First-principles data

Within DFT-HSE06, Ta2Ru2NiCo3 [C2/m] is found to have a calculated band gap of 0.00 eV.